Calculated properties

When NaKInGaF6 in F-43m (+1.5% shear strain between [001] and [110]) is calculated with DFT-r2SCAN (remark: without LO-TO splitting), the highest zone-center phonon is 538 cm⁻¹. We ran DFT-PBEsol on KO2Cl in C2/c (remark: without LO-TO splitting) and found that its highest zone-center phonon is 850 cm⁻¹. When rhombohedral In5N2As2Sb in R3m is calculated with PET-OMAD-S (machine-learned potential) (remark: without LO-TO splitting), the highest zone-center phonon is 511 cm⁻¹. We ran DFT-r2SCAN on rhombohedral Mg4ZnSe2Te3 in R3m (remark: without LO-TO splitting) and found that its highest zone-center phonon is 319 cm⁻¹. When TaSnSSe3 in P3m1 is calculated with r2SCAN+rVV10 (remark: without LO-TO splitting), the highest zone-center phonon is 338 cm⁻¹. When trigonal Zr2WN3 in P-3m1 is calculated with PET-OMat-S (machine-learned potential) (remark: without LO-TO splitting), the highest zone-center phonon is 547 cm⁻¹. When rhombohedral Al6WO12 in R-3 is calculated with MACE-MPA-0 (machine-learned potential) (remark: without LO-TO splitting), the highest zone-center phonon is 844 cm⁻¹. We ran DFT-PBEsol on triclinic Bi5SbWO12 in P1 (+1.5% (010) biaxial strain) (remark: without LO-TO splitting) and found that its highest zone-center phonon is 802 cm⁻¹.